RPBE//rev-vdW-DF2 gives H2(ads) → 2 H(ads) on acac-covered Ru(10-15) (2.4 ligands nm⁻²) (1.69 nm² cell, acac: acetylacetonate) (remark: not checked against measurements; it may split as it lands) a ΔE of reaction with adsorbates at infinite separation of -0.74 eV. r2SCAN+rVV10 predicts that the etch step *RuF + *F → RuF2(g) (the Ru is an adatom, and takes F from the terrace) on RuAl(110) with 1.0 F per nm² on its terrace (1.00 nm² cell) (remark: not checked against measurements; r2SCAN+rVV10's magnetism here may be an artefact) has a reaction energy to the most stable adsorbed product state found of 0.10 eV. r2SCAN+rVV10//rev-vdW-DF2 gives the reaction Si2H6* → 2 SiH3* on Si-terminated IrSi(011) (axes b < a < c) precovered with 4.4 PF3 per nm² (1.57 nm² cell) (remark: not checked against measurements; an adsorbed state may be short-lived) a ΔE of reaction with adsorbates at infinite separation of -1.37 eV. optB88-vdW//rev-vdW-DF2 predicts that the reaction TaH2Cp2* → TaH2(Cp)* + (Cp)* on N-terminated ε-TaN(10-11) (remark: this method puts whole depositions too far uphill; an adsorbate's ring lies on the surface, and has nearly left its metal) has a ΔE of reaction with adsorbates at infinite separation of -1.29 eV. optB88-vdW//rev-vdW-DF2 predicts that the reaction of adsorbed MoI2 with adsorbed hydrogen to form adsorbed MoI and adsorbed HI on Mo/Si-terminated tetragonal MoSi2(110) (remark: this method puts whole depositions too far uphill) has a ΔE of reaction with adsorbates at infinite separation of 1.87 eV. HSE06-D3(BJ)//r2SCAN+rVV10 with a ωB97M-V cluster correction gives the etch step (*Ge)GeH2F → *GeH + GeHF(g) (GeHF leaving) on Ge(111), with one H on each top Ge atom (1.25 nm² cell) (remark: r2SCAN+rVV10 missed its lab check on desorption) a reaction energy (products separated) of 1.60 eV. RPBE//rev-vdW-DF2 predicts that the reaction AlCpI2* → AlI2* + (Cp)* on Al-terminated Ni2Al3(10-11) (remark: this method puts whole depositions too far uphill; an adsorbate's ring lies on the surface, and has nearly left its metal) has a ΔE of reaction with adsorbates at infinite separation of -0.53 eV. RPBE//r2SCAN+rVV10 gives the reaction O-H* + O-AlMe2* → (O)2AlMe* + CH4 (later ligand exchange; following O-H* + AlMe3 → O-AlMe2* + CH4; the grafted Al is bonded to one O and one OH of the surface) on hydroxylated hexagonal La2O3(0001) with a surface OH concentration of 10.0 × 10¹⁴ cm⁻² (1.20 nm² supercell) (remark: not checked against measurements; may be largely strain; other bonds change too) an E_rxn to fully separated products of -0.58 eV, an energy change of reaction up to the adsorbed products of -0.32 eV and a desorption energy of the gas-phase product of -0.26 eV. r2SCAN+rVV10 predicts that the etch step (*N)2(*NH)SiF + HF(g) + NH3(g) → (*N)2SiF2 + *NH2 + NH3(g) (HF breaking the Si-N back bond (to *NH), with NH3 as the proton's relay) on amorphous Si3N4 with 4.3 NH2 and 4.3 NH per nm² (at the Si that starts bonded to F at 1.61, N at 1.70, N at 1.78 and N at 1.82 Å, whose 1.70 Å bond breaks, 1.16 nm² cell) (remark: not checked against measurements; one patch of a glass that a learned potential made; one site of one small amorphous model; other bonds change too; the surface is metastable, as it has a lower form) has an energy of reaction for the most favourable site examined, with reactants and products at infinite separation of 1.04 eV. rev-vdW-DF2 gives the reaction Co(CH3N(CH2)CH2CH2N(CH3)CH3)* → Co* + CH3N(CH2)CH2CH2N(CH3)CH3* on Al/Co-terminated CoAl(110) precovered with 2.2 I per nm² (0.91 nm² cell) (remark: this method puts whole depositions too far uphill) a ΔE of reaction with adsorbates at infinite separation of 0.48 eV. RPBE//rev-vdW-DF2 gives the reaction SiH2CH3* → CH3* + SiH2* on Pt(111) (remark: not checked against measurements) a ΔE of reaction with adsorbates at infinite separation of -0.34 eV. optB88-vdW//rev-vdW-DF2 predicts that the reaction SiH3CH3* → CH3* + SiH3* on Ni-terminated δ-Ni2Si(100) (axes b < a < c) precovered with 2.9 CH2CHCH2 per nm² (1.05 nm² cell) (remark: not checked against measurements; the layer rearranges into a higher form than its reference, and a lower one may exist) has a ΔE of reaction with adsorbates at infinite separation of 0.41 eV. rev-vdW-DF2//r2SCAN+rVV10 predicts that the etch step Cl2(g) → Cl (on 1 As) + Cl (on 1 Ga) (Cl2 breaking its Cl-Cl bond) on pristine In0.5Ga0.5As(110) (cell area 1.46 nm²) (remark: not checked against measurements; the alloy is an ordered stand-in) has an E(product) − E(separated reactants) of -2.68 eV. rev-vdW-DF2 on r2SCAN+rVV10 geometries predicts that the reaction Ge-Ge + HF → Ge-F + H-Ge of one molecule with one Ge-Ge bond in GeSe glass (cleaving one typical 2.53 Å bond, attacked Ge center with 2 Se and 2 Ge ligands, leaving Ge with 2 Se and 2 Ge, angles to the bond at the leaving atom 95°, 108° and 139°) (remark: the same calculation in r2SCAN+rVV10 missed its lab check on reaction energies; a learned potential made the glass; other bonds change too) has a reaction energy ΔE referenced to the isolated molecule and the bare glass, negative if favorable of 0.25 eV. optB88-vdW//rev-vdW-DF2 gives the TiSi2(111) surface reaction Si3H8* → SiH3SiH2SiH2* + H* (C54 structure, Si-terminated slab, 5.9 at./nm² of preadsorbed I) (supercell area of 1.36 nm²) (remark: not checked against measurements; it may split as it lands; the surface itself rearranges; an adsorbed state may be short-lived; the layer has a lower arrangement that the search missed) a ΔE of reaction with adsorbates at infinite separation of -0.15 eV. RPBE//rev-vdW-DF2 predicts that the reaction Si3H8* → SiH3SiHSiH3* + H* on Co/Si-terminated CoSi(100) precovered with 2.6 acac per nm² (1.56 nm² cell, acac: acetylacetonate) (remark: not checked against measurements; an adsorbate has partly split; it may split as it lands) has a ΔE of reaction with adsorbates at infinite separation of -0.04 eV. rev-vdW-DF2 on r2SCAN+rVV10 geometries predicts that the reaction Si-H + H2S → Si-SH + H2 of one molecule with one Si-H bond in a-Si:H (10% H, H12Si108 cell) (at one typical 1.49 Å bond, attacked Si bonded to 2 H and 2 Si, leaving H bonded to 1 Si) (remark: the same calculation in r2SCAN+rVV10 missed its lab check on reaction energies; a learned potential made the glass; some cells of the glass have a lower form) has a reaction energy (relative to the gas-phase molecule and pristine glass, by-product in the gas phase, negative if exothermic) of -0.57 eV. r2SCAN+rVV10 gives the reaction O-H* + BH3 → O-BH2* + H2 (first ligand exchange) on hydroxylated m-HfO2(-111) (2.3 terminal OH nm⁻², 2.3 bridging OH nm⁻²) (cell area 1.31 nm²) (remark: not checked against measurements; other bonds change too) a reaction energy with reactants and products at infinite separation of -2.21 eV, an energy of reaction with all products still adsorbed, relative to the isolated reactants of -2.42 eV and an E_des of the gas-phase product of 0.20 eV. PBE0-D3(BJ) on r2SCAN+rVV10 geometries gives the reaction La-O + NH3 → La-NH2 + H-O of one molecule with one La-O bond in La2Si2O7 glass (at one typical 2.68 Å bond of the attacked LaO7 unit, leaving-group O attached to 1 Si and 3 La, its other bonds at 88°, 102° and 105° to this one) (remark: the same calculation in r2SCAN+rVV10 missed its lab check on reaction energies; a learned potential made the glass; other bonds change too; the search is unsure in glasses with a metal; includes a lasting rearrangement of the glass) a reaction energy ΔE referenced to the isolated molecule and the bare glass, negative if favorable of 1.33 eV. optB88-vdW//rev-vdW-DF2 gives the reaction HI* → H* + I* on Mo(110) precovered with 1.1 PhMe per nm² (1.75 nm² cell) (remark: not checked against measurements) a ΔE of reaction with adsorbates at infinite separation of -2.55 eV. r2SCAN+rVV10 predicts that the reaction Ga(C2H5)2* → GaC2H5* + H* + C2H4(g) (β-hydride elimination; the group's β H atom goes to a surface In atom that is bonded to its site) at two bonded surface atoms (In-H and As-Ga(C2H5)2) on otherwise uncovered (110) surface of InAs (1.57 nm² supercell) (remark: not checked against measurements) has an E_rxn to fully separated products of 1.58 eV, an energy change of reaction up to the adsorbed products of 1.02 eV and a desorption energy of the gas-phase product of 0.57 eV. RPBE//rev-vdW-DF2 gives isomerization of the cyclic adsorbate cyclo[CCCHCH(O)CH]* to ring-opened CHCCCHCHO* on Ir(100) (remark: not checked against measurements) a ΔE of reaction with adsorbates at infinite separation of -0.45 eV. r2SCAN+rVV10//rev-vdW-DF2 gives H loss from cyclo[C(CHCH3)CHCHCHCH]* to the surface, giving cyclo[C(CCH3)CHCHCHCH]* + H*, on Co/Si-terminated CoSi2(110) (remark: not checked against measurements; the surface itself rearranges) a ΔE of reaction with adsorbates at infinite separation of -0.06 eV. RPBE//rev-vdW-DF2 gives the reaction Si2H6* + F* → SiH3SiH2* + HF* on Rh(111) precovered with 9.9 F per nm² (1.01 nm² cell) (remark: not checked against measurements; it may split as it lands; an adsorbed state may be short-lived) a ΔE of reaction with adsorbates at infinite separation of -2.30 eV. rev-vdW-DF2//r2SCAN+rVV10 predicts that the etch step HBr(g) → Br (on 1 Al) + H (on 1 O), with the surface's O-Al and O-Al parted (HBr splitting its H-Br bond, starting over Al and O) on amorphous Al2O3 with 7.2 F per nm² (1.11 nm² cell) (remark: not checked against measurements; a surface atom is also pulled from its site; one patch of a glass that a learned potential made; the surface is metastable, as it has a lower form) has an E(product) − E(separated reactants) of -1.10 eV. PBE0-D3(BJ) on r2SCAN+rVV10 geometries predicts that the reaction In-O + HBr → In-Br + H-O of one molecule with one In-O bond in amorphous InGaZnO4 (mean over 3 typical bonds) (remark: the same calculation in r2SCAN+rVV10 missed its lab check on reaction energies; a learned potential made the glass; the search is unsure in glasses with a metal; at some sites the attacked bond doesn't fully break) has a reaction energy ΔE referenced to the isolated molecule and the bare glass, negative if favorable of 1.46 eV. HSE06-D3(BJ)//r2SCAN+rVV10 predicts that the reaction Ga (adatom) + Si (top layer) → Ga (top layer) + Si (adatom) (an adatom's exchange into the top layer) on clean Si(001)-2×1, strained by −1.5% in its plane (2.29 nm² cell) (remark: not checked against measurements; its electronic state is in doubt) has a reaction energy of 0.70 eV. optB88-vdW//rev-vdW-DF2 predicts that the dissociation of adsorbed Ni(PF3)3 into adsorbed Ni(PF3)2 and PF3 on Ni/Si-terminated NiSi(010) (lattice parameters b < a < c) (remark: this method puts whole depositions too far uphill; the surface itself rearranges) has a ΔE of reaction with adsorbates at infinite separation of -0.56 eV. r2SCAN+rVV10//rev-vdW-DF2 gives CH3N(C)CH2CNCH* → CH3N(C)CH2CNC* + H* on Co(0001) (remark: not checked against measurements; its magnetic state may differ from rev-vdW-DF2's) a ΔE of reaction with adsorbates at infinite separation of -0.15 eV. optB88-vdW//rev-vdW-DF2 gives the reaction Cu(vtms)* → Cu* + vtms* on Al/Cu-terminated θ-CuAl2(101) (vtms: vinyltrimethylsilane, SiC5H12) (remark: this method puts whole depositions too far uphill) a ΔE of reaction with adsorbates at infinite separation of -0.13 eV. rev-vdW-DF2 predicts that the reaction Ni(CH2CHCH2)* → Ni* + CH2CHCH2* on Al-terminated NiAl(100) (remark: this method puts whole depositions too far uphill) has a ΔE of reaction with adsorbates at infinite separation of -0.05 eV. HSE06-D3(BJ)//r2SCAN+rVV10 with a ωB97M-V cluster correction gives the reaction O-SiH2I* + H2O2 → O-SiHI(OH)* + H2O (oxidant's insertion; following O-H* + SiH2I2 → O-SiH2I* + HI; the grafted Si is bonded to one O of the surface) on α-cristobalite SiO2(101) with a single-silanol density of 4.9 nm⁻² (cell area 1.63 nm²) (remark: not checked against measurements; other bonds change too) a reaction energy with reactants and products at infinite separation of -5.02 eV, an energy of reaction with all products still adsorbed, relative to the isolated reactants of -5.73 eV and an E_des of the gas-phase product of 0.71 eV.